With rev-vdW-DF2, we obtain for MgLaGa4 in F-43m a D(E) averaged from about 0.4 eV below to about 0.4 eV above E_F of 0.703 states/eV per atom.
Calculations on Pd2Pb2SeS in Pc (2:2 superlattice) with rMS-RPBEl yield a D(E) averaged from about 0.4 eV below to about 0.4 eV above E_F of 0.295 states/eV per atom.
Calculations on MnVRh2 in P4/mmm (1 + 1 superlattice) with PBEsol+SOC (remark: not the ground state) yield a D(E) averaged from about 0.4 eV below to about 0.4 eV above E_F of 1.188 states/eV per atom, a largest on-site spin moment of 3.181 Bohr magnetons and a largest orbital moment magnitude on any atom of 0.011 Bohr magnetons.
Calculations on NbCuNi in Imma (1 + 1 superlattice) with TM yield a D(E) averaged from about 0.4 eV below to about 0.4 eV above E_F of 1.343 states/eV per atom.
Calculations on NbMo2 in P-3m1 with HISS+SOC yield a D(E) averaged from about 0.4 eV below to about 0.4 eV above E_F of 0.426 states/eV per atom.
With MS-PBEl, we obtain for CoPdPt6Ge4 in Pm a D(E) averaged from about 0.4 eV below to about 0.4 eV above E_F of 0.335 states/eV per atom.
With DFT-PBEsol, we obtain for MnPd4Cu3 in P4/mmm a D(E) averaged from about 0.4 eV below to about 0.4 eV above E_F of 0.514 states/eV per atom, a spin polarization near the Fermi level of 12.96 %, a largest on-site spin moment of 3.821 Bohr magnetons, a MAE (positive for easy axis) of -0.026 meV/atom, a MCA energy density (+ easy axis, − easy plane) of -0.310 MJ/m³ and an orbital moment m_orb of the most strongly magnetic element of 0.016 Bohr magnetons.
Calculations on Au6CuPdIn2 in P3m1 (2:2 superlattice) with DFT-HSE06 yield a D(E) averaged from about 0.4 eV below to about 0.4 eV above E_F of 0.284 states/eV per atom.
With DFT-r2SCAN, we obtain for YLuCr2O8 in Pmma (2 + 2 superlattice) a D(E) averaged from about 0.4 eV below to about 0.4 eV above E_F of 0.359 states/eV per atom, a spin polarization near the Fermi level of 99.95 % and a largest on-site spin moment of 1.047 Bohr magnetons.
With DFT-PBEsol, we obtain for Ni2Pd2GeSi in P4/mmm (2 + 2 superlattice) a D(E) averaged from about 0.4 eV below to about 0.4 eV above E_F of 0.466 states/eV per atom.
With DFT-HSE06, we obtain for MgPbBi2 in P4/mmm a D(E) averaged from about 0.4 eV below to about 0.4 eV above E_F of 0.431 states/eV per atom.
With vdW-DF3-opt1, we obtain for TaTi in P-3m1 (2:2 superlattice) a D(E) averaged from about 0.4 eV below to about 0.4 eV above E_F of 1.355 states/eV per atom.
With DFT-HSE06, we obtain for Ru2Ni4Al2C in P4/mmm a D(E) averaged from about 0.4 eV below to about 0.4 eV above E_F of 0.363 states/eV per atom.
With vdW-DF2, we obtain for La2AlFeO6 in R-3m (2 + 2 superlattice) a D(E) averaged from about 0.4 eV below to about 0.4 eV above E_F of 0.339 states/eV per atom, a spin polarization near the Fermi level of -50.58 % and a largest on-site spin moment of 2.333 Bohr magnetons.
With DFT-r2SCAN, we obtain for Ta2WAl in P4/mmm a D(E) averaged from about 0.4 eV below to about 0.4 eV above E_F of 0.521 states/eV per atom.
With optB88-vdW, we obtain for IrGe in P63/mmc a D(E) averaged from about 0.4 eV below to about 0.4 eV above E_F of 0.352 states/eV per atom.